Computed values

## Al1 Pd5 Sb1 (P4/mmm)
r2SCAN results
g(E$_{F}$): 0.15 per eV per atom